Simulation summary

r2SCAN, for the best-conducting or the mean polarisation predicts that Ba2 O5 Ti2 (P4/mmm) (remark: above a zero of ε1 at 0.52 eV that is too damped to count) has an energy of the lowest plasmon for the best-conducting or the mean polarisation of 12.38 eV.

hybrid DFT (HSE06) gives FeF4 (I41/a) a calculated band gap of 3.46 eV.

r2SCAN+rVV10 gives F3 Sn1 (R-3c) a plasma frequency along a of 3.51 eV, a plasma frequency along b of 3.51 eV, a plasma frequency along c of 3.55 eV and a highest plasma frequency of any direction of 3.55 eV.

r2SCAN+rVV10 predicts that nitrosonium hexafluoroarsenate ((NO)(AsF6)) (Pa-3) has a shear modulus of 13 GPa and a Young's modulus of 33 GPa.

DFT (r2SCAN) gives Hf2BTe (P63/mmc) a phonon-limited resistivity at 300 K along the best direction in r2SCAN of 27.03 μΩ cm, a ratio of the highest to the lowest resistivity by direction in r2SCAN of 1.45, a phonon-limited resistivity at 77 K by Ziman's formula in r2SCAN of 4.51 μΩ cm, a rise of the phonon-limited resistivity with temperature at 300 K in r2SCAN of 0.398 % per K, a Drude lifetime of the electrons at 300 K in r2SCAN of 9.3 fs and a plasma energy in r2SCAN of 4.18 eV.

hybrid DFT (HSE06) predicts that Y3Ta2NbO12 (C2/c) has a calculated band gap of 5.32 eV.

hybrid DFT (HSE06) predicts that As1 Ge5 Hg1 Sb1 Si2 (C2) has a calculated least direct gap of 1.37 eV.

r2SCAN+U with the gap of HSE06, with independent particles predicts that SmCuO3 (Pnma) has a film's extinction coefficient k at 365 nm of 1.33 and a film's refractive index n at 365 nm of 2.40.